Computed values

## bare W(110) versus amorphous Si3N4 with 4.3 NH2 and 4.3 NH per nm², initial uptake of dimethylbis(methylcyclopentadienyl)hafnium after the inhibitor aniline (100 Pa; a full layer wherever it stays), precursor partial pressure 10 Pa
transition-state theory on optB88-vdW//r²SCAN+rVV10 (no better than guessing on published processes) results
remark: r2SCAN+rVV10 missed its lab check on sticking probabilities; first steps on ideal surfaces, not a film's selectivity; one patch of a glass that a learned potential made; the slab has a lower form; this approach missed its lab check on selectivity; uptake on W(110) is rough
log10 of the uptake rate on W(110) over that on Si3N4 (150 °C): 4.6
log10 of the uptake rate on W(110) over that on Si3N4 (250 °C): 3.7
log10 of the uptake rate on W(110) over that on Si3N4 (350 °C): 3.1